Calculations on a complex of an Al substitutional on Y and an O vacancy in C-type Y2O3 (charge 0, C1 symmetry) with HSE06 at r2SCAN's lattice yield an average distance between the defect Al atom and 3 neighboring O atoms of 1.863 Å.